Calculated properties

Task: estimate the HSE06@PBE result for a BiSb3Se2Te4(010) slab [Cm] (4.2 Å slab).
Answer: E_vac − E_VBM 5.20 eV